DFT results

We ran r2SCAN with HSE06 band edges on Zr on Y's site in YAG (Y3Al5O12) [Ia-3d] and found that its emission width at 300 K (hole capture at charge 0) is 0.66 eV.